Formula & Space group & Method & Remark & Mean radius of the first coordination shell around the cobalt site [Å] \\
\hline
Pd2Co6GeSi7 & Pm & PBEsol & doubtful: the result may have an error that comes from the set-up or the analysis & 2.489 \\